DFT results

YMoO<sub>3</sub> (yttrium molybdenum oxide) (Pnma) by r²SCAN+U => shear elastic modulus 71 GPa, Young's modulus E 190 GPa
Ti<sub>3</sub>ON (R3c) by r²SCAN => shear elastic modulus 125 GPa, Young's modulus E 318 GPa
ZnRu<sub>2</sub>O<sub>6</sub> (zinc ruthenium oxide) (P321) by r²SCAN => shear elastic modulus 110 GPa, Young's modulus E 284 GPa
Ga<sub>4</sub>SiO<sub>8</sub> (C2/m) by r²SCAN => shear elastic modulus 89 GPa, Young's modulus E 231 GPa
MnPd<sub>3</sub>Zn<sub>12</sub> intermetallic (P4/mmm) by r²SCAN => shear elastic modulus 37 GPa, Young's modulus E 100 GPa
Ag2SiS3 (P21/c) by r²SCAN+rVV10 => shear elastic modulus 15 GPa, Young's modulus E 40 GPa
KCu2S3 (Cmcm) by r²SCAN => shear elastic modulus 12 GPa, Young's modulus E 33 GPa
CdZnTe<sub>2</sub> (cadmium zinc telluride) (P-4m2) by r²SCAN+rVV10 => shear elastic modulus 18.1 GPa, Young's modulus E 48 GPa